orthorhombic Mn2GeSe5 (C2221) by HSE06+D3 → volume 23.4 Å³/atom
Sn2VO6 (P42/mnm) by r2SCAN+U+rVV10 → volume 11.2 Å³/atom
monoclinic CsV3Se2S (P21/m) by r2SCAN+D4 → volume 24.2 Å³/atom
triclinic ordered TiGe0.25Si1.75 (P-1) by r²SCAN → volume 14.4 Å³/atom
monoclinic LaO2 (C2/m) by r²SCAN → volume 16.2 Å³/atom
BiCr2I3 (C2/m) by r2SCAN+rVV10 → volume 31.5 Å³/atom
monoclinic KYSn4S10 (C2/m) by r2SCAN+rVV10 → volume 25.8 Å³/atom
hexagonal MnCo3Ni3B3 (P63mc) by r²SCAN → volume 9.3 Å³/atom
hexagonal TiWN2 (P-6m2) by r²SCAN → volume 9.9 Å³/atom
monoclinic ordered ScSn0.5Ge0.5 (P21/m) by r²SCAN → volume 21.5 Å³/atom
Lu2ZrO5 (Cmcm) by r²SCAN → volume 14.9 Å³/atom
triclinic Fe2Al2Si3 (P-1) by r²SCAN → volume 12.7 Å³/atom
monoclinic La2ScNi2PtC4 (P21/c) by r²SCAN → volume 15.4 Å³/atom
trigonal PtV2Te3 (P3m1) by r2SCAN+rVV10 → volume 22.5 Å³/atom
orthorhombic CaScCF (Pnma) by r²SCAN → volume 15.8 Å³/atom
triclinic Ga2Ge3N4 (P1) by r²SCAN → volume 13.8 Å³/atom